Within r2SCAN+rVV10 shifted to the HSE06 gap, monoclinic C3H6BrLiN2 [P21/c, No. 14] is found to have a refractive index (589 nm, 21° from c) of 1.56, an index of refraction at 30° to the a-axis for a wavelength of 589 nm of 1.60 and a refractive index along the b axis at 589 nm of 1.72.
Within r2SCAN+rVV10, triclinic In2(N2H6)F8·2H2O [P-1, No. 2] is found to have an elastic stiffness constant C11 of 77.4 GPa, an elastic stiffness constant C12 of 44.3 GPa, an elastic stiffness constant C13 of 39.7 GPa, an elastic stiffness constant C22 of 73.3 GPa, an elastic stiffness constant C23 of 56.6 GPa and an elastic stiffness constant C33 of 120 GPa.